Computed values

PBE gives an ultrathin sheet of cobalt dichloride (CoCl2) (uniaxial ε = +1% along the shortest lattice translation) a largest spin moment on one atom of 2.467 μB, an energy relative to the unstrained cell of -0.083 meV/atom and a uniaxial stress, positive in tension of 0.266 N/m.
PBEsol gives NaMn7O7F in No. 156 (remark: not the ground state) a largest spin moment on one atom of 4.456 μB.
PBEsol gives MnZnSe2 in C2/m (+1% biaxial strain in the (001) plane) a largest spin moment on one atom of 4.003 μB, an energy relative to the unstrained cell of 1.179 meV/atom and a mean in-plane stress, positive in tension of 1.179 GPa.
PBE+U predicts that Sr3Ni2O5 in No. 71 (-2.4% biaxial strain parallel to (100)) has a largest spin moment on one atom of 1.162 μB.